DFT results

## ordered AlTe0.5Se0.5 (space group P3m1, #156)
rev-vdW-DF2 results
calculated maximum gap around the Fermi energy: 0.972 eV
calculated energy gap between occupied and unoccupied states: 0.972 eV

## ordered Li2S0.5Se0.5 (space group P4/mmm, #123), phosphorus-on-sulfur substitution, 1/4 substitution
DFT-HSE06 results
remark: doubtful: it includes the strain energy of another functional's geometry
substitution energy: 3.43 eV

## NbTi2Sn2S10 (space group C2/m, #12), freestanding sheet, 1-layer slab
rVV10 results
work function: 5.96 eV

## MgCd2S2Te (11-20) (space group P3m1, #156), slab thickness = 6.4 Å
DFT-PBEsol results
electron affinity χ: 3.77 eV